1. vacuum-separated ZrO₂ (112) slab containing 8 cation planes and constructed from the tetragonal structure (space group P42/nmc), clean surfaces, biaxial strain ε = -3%, indices of the 3.6 × 3.6 × 5.2 Å bulk cell: one-shot HSE06 on r2SCAN+rVV10 orbitals and geometries (remark: not checked against measurements; it may have no barrier to the lower form; only metastable; the k-mesh can miss a band edge) ionisation potential averaged over the two faces 6.71 eV, E_vac − E_CBM averaged over both faces 2.05 eV, theoretical Eg (counting any surface states) 4.66 eV
2. a free-standing (010) film of 8 cation layers cut from antipolar orthorhombic (Pbca) HfO2, indexed on a 10.0 × 5.2 × 5.0 Å cell, bare: one-shot HSE06 on r2SCAN+rVV10 orbitals and geometries (remark: this method missed its lab check; the k-mesh can miss a band edge) IE from the bulk valence band edge (two-face mean) 10.06 eV
3. vacuum-separated Hf₀.₅Zr₀.₅O₂ (101) slab containing 5 cation planes and constructed from the tetragonal structure (space group P42/nmc), indexed on a 3.6 × 3.6 × 5.2 Å cell, Hf and Zr in alternate planes, in-plane lattice relaxed, with areas as cut, bare: one-shot HSE06 on r2SCAN+rVV10 orbitals and geometries (remark: this method missed its lab check; the k-mesh can miss a band edge) ionisation potential from the bulk valence band maximum at the higher-vacuum-level face 8.54 eV, ionisation energy from the bulk band edge (face with the lower vacuum level) 8.41 eV